hexagonal close-packed nickel | HISS | density of states within about 0.2 eV of the Fermi energy: 0.270 states/eV per atom | spin polarization near the Fermi level: -12.42 % | highest spin moment of any atom: 0.984 μB; vs lab value: Ni (fcc, Fm-3m): ordered moment 0.6 μB (for Ni, 0 K, neutron diffraction)